formula & space group & case & theory & remark & result \\
\hline
bare Ta(110) & - & F atom (in F3Si; bonded to Si, and to Ta of the surface; one of 2 alike) of reacted SiF4 (split into F3Si (on Ta) and F (on Ta)), coverage 0.81 per nm² & RPBE ΔSCF on r2SCAN+rVV10 geometries & not checked against measurements; other products may be lower & ΔBE(F 1s) vs. F bonded to Si in SiF4(g) (adsorbate-free surface work function Φ added) -3.91 eV \\
3C-SiC & - & substitutional B impurity at the C site neighboring an interstitial H atom, 3C polytype, charge +1, spin 1/2, about C2v symmetry, nucleus: B with 1 H at 1.18 Å and 4 Si at 2.01 to 2.03 Å, part of the defect and with the most spin & r2SCAN on HSE06 geometries & probably depends on the cell's size; in a test radical the isotropic part was over 25% off the all-electron value & ¹¹B isotropic HFCC 21.1 MHz; axial part b of the boron-11 hyperfine tensor (where A∥ = a + 2b) 14.8 MHz \\
Cl elimination from SiClOC(CH3)(CHC(CH3)(O))* on Sc/Si-terminated ScSi(010), lattice axes ordered c < a < b, yielding SiOC(CH3)(CHC(CH3)(O))* + Cl* & - & - & r2SCAN+rVV10//rev-vdW-DF2 & not checked against measurements & energy change of the surface reaction, each species adsorbed on its own -0.92 eV \\
ZrC & Fm-3m & vacancy-mediated migration of Fe, C sublattice, paired with V_C, rich limits at the elemental references or the onset of spontaneous vacancy formation, other compounds not considered & RPBE on r2SCAN geometries & the same calculation in r2SCAN missed its lab check; diffusion in real samples may be far faster & diffusion activation energy at the equilibrium vacancy concentration under Zr-rich conditions 1.71 eV; diffusion activation energy at the equilibrium vacancy concentration under C-rich conditions 2.59 eV \\
Ti2AlC & P63/mmc & added Nb atom, on a Ti site, having kicked out the Ti atom & r2SCAN & - & magnetic moment on the Nb atom 0 μ_B; relaxation volume ΔV_rel 13.4 Å3; minimum Nb-C distance 2.16 Å \\
bare WC(0001), ending in W & - & ordered monolayer of the thiol C12H26S (R-SH → RS* + ½ H2, R = dodecyl), areal density 5.47 nm⁻², 2-molecule supercell & BEEF-vdW on rev-vdW-DF2 geometries & this kind of calculation missed its lab check; such changes were mostly too negative & coating-induced work function change -2.38 eV \\
gaseous SiBr(NMe2)2 & - & name: bromobis(dimethylamido)silicon & G0W0@ωB97X-D3(BJ)//ωB97X-D3(BJ) & not checked against measurements & BE of occupied level 1 (levels counted from the highest, degeneracies grouped) 7.5 eV; BE of occupied level 2 (levels counted from the highest, degeneracies grouped) 8.8 eV; BE of occupied level 3 (levels counted from the highest, degeneracies grouped) 9.1 eV; BE of occupied level 4 (levels counted from the highest, degeneracies grouped) 9.7 eV; BE of occupied level 5 (levels counted from the highest, degeneracies grouped) 10.5 eV; BE of occupied level 6 (levels counted from the highest, degeneracies grouped) 10.6 eV \\
amorphous SiO2 layer between (110)-oriented tungsten electrodes with an additional 1.8 oxygen atoms per square nanometre & - & La on Si's site (3.0 Å into the amorphous SiO2 from the electrode's outer plane; nearest its centre are La at 0.0 Å, O at 2.2 Å and O at 2.4 Å) in a stack & PBEsol on r2SCAN geometries & atoms' shifts narrowly missed their lab check; one small model of the interface; the stack has a lower, rebuilt form; includes a wider rearrangement of the stack; atoms move off their sites & change in initial-state O 1s binding energy caused by the defect at one atom 2.2 Å from its centre -1.31 eV; change in O 1s binding energy on introducing the defect (initial-state model, single atom, lower in value of 2 kinds of site 2.4 Å from the defect centre) -0.76 eV; defect-induced O 1s XPS binding energy shift in the initial-state approximation for the one atom of the higher-valued of 2 types located 2.4 Å from the center of the defect -0.03 eV; initial-state contribution to the defect-induced O 1s binding-energy shift ΔEB of an individual atom 2.7 Å from the defect center (algebraically 3rd highest of 3 distinct shifts at that distance) 0.26 eV; initial-state O 1s BE shift due to the defect for the atom with the 2nd highest of 3 distinct values 2.7 Å from its center 0.39 eV; defect-induced initial-state O 1s binding-energy shift for one atom 2.7 Å from the defect center (highest value among 3 site types at that distance) 0.92 eV \\
TaN & P-6m2 & interstitial Os (Os_i) diffusion & r2SCAN & not checked against measurements & in-plane migration barrier, (001) plane 1.80 eV; upper-bound activation energy for migration in three dimensions 3.53 eV; solution energy at the highest saddle point, relative to bulk Os 14.93 eV \\
otherwise H-covered Ge(001) with a (2×1) reconstruction & - & reaction F* + H* → HF(g) (recombinative desorption) at the two atoms of one dimer (Ge-F and Ge-H), 2.56 nm² supercell & r2SCAN+rVV10 & this method missed its lab check on barriers & Ea 1.78 eV; Ea,rev (from adsorbed products) 0.28 eV \\
non-crystalline In-Ga oxide of metal composition In:Ga = 1:2 & - & O atom (bonded to 1 In and 3 Ga; 2.72 Å from the defect) at an O vacancy holding two H (charge +2; as one H on metal and a hydroxyl; the missing O was bonded to 3 Ga; nearest metals Ga at 1.8 Å, Ga at 2.3 Å, Ga at 2.7 Å, Ga at 3.0 Å and Ga at 3.0 Å) & LAK on r2SCAN geometries & such values missed their lab check; a learned potential made the glass & NQCC C_Q for ¹⁷O 3.49 MHz \\
amorphous multicomponent oxide with In, Ga and Zn cations in a mole ratio of 1:3:6 & - & Zn atom (bonded to 4 O; 2.62 Å from the defect) at an O vacancy holding one H (charge +1; as H on metal; the missing O was bonded to 1 Ga and 3 Zn; nearest metals Zn at 1.8 Å, Zn at 1.8 Å, Zn at 2.7 Å, Zn at 2.9 Å and Ga at 2.9 Å) & LAK on r2SCAN geometries & such values missed their lab check; a learned potential made the glass; includes a lasting rearrangement of the glass & ⁶⁷Zn NQCC (C_Q) 28.5 MHz \\
ZrSiO4 & I41/amd & substitutional Ag impurity at the Si site, growth conditions chosen to minimise the dopant's formation energy, chemical potentials of 0 eV (Ag) and -7.11 eV (Si) referenced to the elements & r2SCAN with HSE06 band edges & not converged with the cell's size; not checked against measurements & formation energy at the VBM for charge state +2 3.26 eV; formation energy at the VBM for charge state +1 4.58 eV; formation energy at the VBM for charge state 0 5.74 eV; formation energy at the VBM for charge state -1 7.51 eV; formation energy at the VBM for charge state -2 10.58 eV; formation energy at the VBM for charge state -3 14.71 eV \\
borosilicate glass with four B to 15 Si (modelled as Si30B8O72) & - & reaction Si-O + H2 → Si-H + H-O of one molecule with one Si-O bond, at one 1.62 Å bond picked as typical, with the attacked Si bonded to 4 O, and the leaving O to 2 Si at an angle of 136° to the bond & PBE0-D3(BJ) on r2SCAN+rVV10 geometries & barely checked against measurements; the glass is a bond-switching model; probably about 0.2 eV too low, to judge by coupled cluster on molecules & TS energy (relative to the isolated molecule and bare glass) 2.62 eV; barrier height from the molecule's lowest-energy configuration adjacent to the bond 2.56 eV \\
interstitial Fe atom in organosilicate glass (SiCOH) with CH3:Si = 1:1 & - & q = +2, midgap Fermi level, mean over the most stable site in each supercell & HSE06 on r2SCAN geometries & not checked against measurements; the glass is a bond-switching model & insertion energy relative to an isolated Fe atom -0.27 eV \\
SrO termination of the clean tetragonal SrTiO3(001) surface & - & etch step CCl4(g) → CCl3 (on 1 Sr) + Cl (on 2 Sr), where the CCl3 is held only through its Cl, with no bond from its C to the surface (CCl4 breaking its C-Cl bond), 1.21 nm² supercell & r2SCAN+rVV10 & not checked against measurements; the path was followed in a higher electronic state & reaction energy ΔEr from the isolated reactants to the product 0.28 eV \\
Al(CH3CH(CH2)CH3)2* + CuI* → Al(CH3CH(CH2)CH3)2I* + Cu* on the Al/Cu-terminated (101) surface of θ-CuAl2 & - & - & r2SCAN+rVV10//rev-vdW-DF2 & the same calculation in rev-vdW-DF2 missed its lab check; only an estimate, as no saddle converged & ETS − EIS, with the reactants adsorbed separately as the initial state 0.35 eV \\
MgZnO2 (Pmc2₁) containing 6.6×10²⁰ cm⁻³ Nb dopants on Mg sites (Nb occupancy of 3.12% of the Mg sites) & - & ordered alloy, neutral dopants in a periodic supercell, undoped r2SCAN lattice parameters, without SOC & LAK on r2SCAN geometries & not checked against measurements & band center of the lowest majority-spin Nb d-derived CB state above the valence-band maximum 2.91 eV; Ed,min − EV for the lowest majority-spin Nb d level in the conduction band 2.89 eV; E_top − E_VBM of the lowest majority-spin Nb d resonance in the conduction band 2.94 eV; occupancy f of the lowest Nb-d level in the CB (majority spin) 100 %; Nb-projected weight of the lowest spin-majority Nb d state in the conduction band 80 % \\
amorphous Si3N4 (NH2: 4.3 nm⁻², NH: 4.3 nm⁻²) & - & Si atom (in a molecule with no bond to the surface; bonded to N and 3 C) of intact adsorbed SiMe3(NMe2), adsorption density 0.86 nm⁻² & r2SCAN+rVV10 & one small patch, and a learned potential made the glass; the surface is metastable, as it has a lower form & interatomic distance between bonded Si and N atoms 1.75 Å; length of the shortest silicon–carbon bond 1.86 Å; d_max(Si–C) 1.87 Å; vertical position with respect to the top non-H surface atom prior to adsorption 2.2 Å \\
H interstitial in amorphous InGaZnO4 (cooling rate 3 K/ps) & - & structure 6, 168 atoms per cell, EF = EC, μ = ½E(H2) & DD-PBE0 & a learned potential made the glass; the activation energy is too high, to judge by measurements & formation plus migration energy for long-range diffusion, from the lowest-energy site, charge state +1 0.46 eV \\
a Ga dangling bond (backed by three N) near the interface of SiO2 on the polar faces of GaN & - & 0.7 Å into the GaN from interface 1, the Ga face, (0001), of GaN against SiO2, total charge 0, reaction: Ga• + NH3 → Ga-NH2 + H & r2SCAN+rVV10 + transition-state theory with a kT/h prefactor & one path at one site in one model; the released atom ends up bonded, not free; only one step of a longer route, starting from an intermediate; not checked against measurements & decadic logarithm of the forward rate constant in 1/s, corrected for zero-point energy, at 125 °C -2.4; decadic logarithm of the forward rate constant in 1/s, corrected for zero-point energy, at 400 °C 4.1; base-10 logarithm of the reverse rate constant (s⁻¹) including zero-point energy at 125 °C 9.6; base-10 logarithm of the reverse rate constant (s⁻¹) including zero-point energy at 400 °C 11.2 \\
bare amorphous HfO2 plus 7.5 HCl/nm² & - & recoil ejection of H2O from the surface, E_recoil = 0.671 eV applied to H2O as a whole along the outward surface normal, no covalent bond to the surface, O 0.14 Å below the topmost atom, 1.19 nm² surface cell, 0 K, one trajectory & r2SCAN molecular dynamics & may be off, as the trajectory didn't conserve energy well; a learned potential made the glass & normal kinetic energy of H2O at 20.8 fs 0.52 eV; normal kinetic energy of H2O at 43.3 fs 0.35 eV; normal kinetic energy of H2O at 71.8 fs 0.24 eV; normal kinetic energy of H2O at 104.8 fs 0.18 eV \\
rutile TiO2 & P42/mnm & substitutional Mo impurity at the Ti site, total magnetization (μB): 0 for q = +2, 1 for q = +1 & r2SCAN & depends on the cell's size; from an extrapolated curve; such barriers missed their lab check, and real ones can be far lower & classical electron capture barrier at charge +2 from the configuration coordinate diagram 0.03 eV; Marcus-theory energy barrier to electron capture, initial charge +2 0.03 eV \\
gas-phase proton-transfer reaction PtCl2(CO)2 + CH3CH2OH → Pt(CH3CH2O)Cl(CO)2 + HCl & - & - & PW6B95-D3(BJ)//ωB97X-D3(BJ) & the same calculation in ωB97M-V missed its lab check on transition metals' reaction enthalpies & ΔH of reaction at 298 K 73.3 kJ/mol \\
ordered In0.25Al0.75P & P-43m & substitutional Pd impurity at the Al site, ordered alloy & r2SCAN & this charge state isn't settled & Bader charge on Pd for defect charge state q = -1 0.00 e \\
ordered In0.125Al0.875N & Cm & substitutional Re impurity at the In site, ordered alloy & r2SCAN with HSE06 band edges & spin-orbit coupling matters here, and is left out; less sure for a partly filled d or f shell; an unsure finite-size correction; the host's gap may be too narrow & (3+/2+) defect level above the top of the valence band 0.69 eV; (3+/2+) defect level below the bottom of the conduction band 3.84 eV \\
gas-phase dissociative electron attachment e⁻ + Zr(OEt)2 → Zr(OEt)⁻ + OEt & - & - & CCSD(T)//ωB97X-D3(BJ) & not checked against measurements; a ground state's spin is unsure; a structure keeps a stray imaginary mode & thermochemical onset at 0 K 4.61 eV \\
adsorbed SiH3N(CH3)2 on the Si-terminated tetragonal-phase MoSi2(112) slab with a preadsorbed C6H6 coverage of 1.8 nm⁻² & - & supercell area of 1.65 nm² & RPBE//rev-vdW-DF2 & the same calculation in rev-vdW-DF2 missed its lab check on clean surfaces; an adsorbed state may be short-lived; the clean surface's cell may differ in width & change in E_ads with respect to the pristine surface (positive = less strongly bound) 0.83 eV \\
α-quartz SiO2(0001) with a geminal silanol density of 9.7 nm⁻² & - & one impact of a neutral 25 eV Ar atom, 0° (normal) incidence, 1.53 Å from O at the surface top and 1.77 Å from H 0.1 Å below the top, 0 K, depth below the topmost host atom, negative for positions above it & r2SCAN molecular dynamics & the total energy wasn't well conserved; one trajectory, not a mean & substrate kinetic energy Ek at 33.9 fs 6.11 eV; substrate kinetic energy Ek at 46.9 fs 9.41 eV; substrate kinetic energy Ek at 106 fs 10.76 eV; substrate kinetic energy Ek at 163.2 fs 10.23 eV; substrate kinetic energy Ek at 212.1 fs 8.25 eV; substrate kinetic energy Ek at 248.9 fs 8.15 eV \\
dissociation of adsorbed Ni(CH2CHCH2)2 into adsorbed Ni(CH2CHCH2)(CH2CCH2) and adsorbed H on the Si-terminated (111) surface of NiSi2 precovered with 7.8 H per nm² & - & supercell area of 1.15 nm² & harmonic transition-state theory on r2SCAN+rVV10//rev-vdW-DF2 & the same calculation in rev-vdW-DF2 missed its lab check on clean surfaces' barriers; the layer rearranges into a higher form than its reference, and a lower one may exist; the barrier may be too low, as DFT didn't follow the whole path; may be too fast, as any rise to the separated fragments isn't counted & log₁₀ of the forward rate constant kf (s⁻¹) at 200 °C -1.1; log₁₀ of the forward rate constant kf (s⁻¹) at 300 °C 1.5; log₁₀ of the forward rate constant kf (s⁻¹) at 400 °C 3.3; log10(reaction probability per collision from the gas) at 300 °C, site blocking by the layer ignored -4.0 \\
reaction Zr(N(CH3)2)(Cp)* → Zr(Cp)* + N(CH3)2* on Al-terminated D023-ZrAl3(110) & - & - & harmonic transition-state theory on rev-vdW-DF2 & this method missed its lab check on barriers; the barrier may be too low, as DFT didn't follow the whole path & log₁₀ of the forward rate constant kf (s⁻¹) at 200 °C 2.5; log₁₀ of the forward rate constant kf (s⁻¹) at 300 °C 4.4; log₁₀ of the forward rate constant kf (s⁻¹) at 400 °C 5.7; log10 of the backward rate constant in site⁻¹ s⁻¹ at 300 °C and unit coverages 1.1 \\
F-43m InP containing 6.1×10²⁰ cm⁻³ of Pb_In defects (3.12% of In sites) & - & without spin-orbit coupling, r2SCAN+rVV10 cell size and shape kept as before doping, periodically spaced neutral dopants & TASK on r2SCAN geometries & not checked against measurements & computed band center of the majority-spin Pb s states within the gap relative to E_VBM 1.16 eV; computed lower edge of the majority-spin Pb s in-gap level relative to the valence band maximum 0.95 eV; computed top of the spin-majority Pb s states within the gap relative to the valence band maximum 1.22 eV; occupation of the Pb s level in the gap, majority spin 98 %; on-site Pb contribution to the majority-channel Pb s state in the forbidden gap 28 % \\